β-Al0.5In0.25Ga1.25O3/β-Al1.25In0.25Ga0.5O3 heterojunction, (−201) orientation, at the in-plane lattice constant of β-Ga2O3 by a dielectric-dependent hybrid + spin-orbit coupling (remark: this method failed a lab check: barrier for holes) -> VBO (first layer relative to the second layer) 0.297 eV
SiGe (Ge fraction 0.90625)/AlAsP (P fraction 0.0625) heterojunction, (110) orientation, at the in-plane lattice constant of GaAs by HSE06 + spin-orbit coupling -> VBO (first layer relative to the second layer) 1.252 eV, calculated band gap Eg of the first layer 0.745 eV, calculated band gap Eg of the second layer 1.986 eV
GaAs0.5Sb0.5/CdS0.875Se0.125 on InP(110) by HSE06 + spin-orbit coupling -> VBO (first layer relative to the second layer) 1.695 eV, calculated band gap Eg of the first layer 0.726 eV, calculated band gap Eg of the second layer 1.971 eV
SrZrO3/Sr0.5Ca0.5HfO3 heterojunction, (001) orientation, at the in-plane lattice constant of LaSc0.75In0.25O3 by a dielectric-dependent hybrid + spin-orbit coupling -> VBO (first layer relative to the second layer) -0.059 eV, calculated band gap Eg of the first layer 5.913 eV, calculated band gap Eg of the second layer 6.487 eV
In0.25Ga0.75As0.9375P0.0625/ZnS0.4375Se0.1875Te0.375 heterojunction, (110) orientation, at the in-plane lattice constant of GaAs by HSE06 + spin-orbit coupling -> VBO (first layer relative to the second layer) 0.603 eV, calculated band gap Eg of the first layer 1.044 eV, calculated band gap Eg of the second layer 2.109 eV
Ca0.5Pb0.5Hf0.5Sn0.5O3/PbTiO3 heterojunction, (001) orientation, at the in-plane lattice constant of PbTiO3 by a dielectric-dependent hybrid + spin-orbit coupling -> VBO (first layer relative to the second layer) -0.067 eV, calculated band gap Eg of the first layer 4.446 eV, calculated band gap Eg of the second layer 2.467 eV
β-(Al0.75Ga0.25)2O3/β-(Al0.25Ga0.75)2O3 heterojunction, (010) orientation, at the in-plane lattice constant of β-Al0.25Ga1.75O3 by a dielectric-dependent hybrid + spin-orbit coupling (remark: this method failed a lab check: barrier for holes) -> VBO (first layer relative to the second layer) -0.199 eV
In0.0625Al0.8125Ga0.125N/Al0.9375Ga0.0625N on AlN(0001) by HSE06 + spin-orbit coupling (remark: this method failed a lab check: barrier for holes) -> VBO (first layer relative to the second layer) 0.212 eV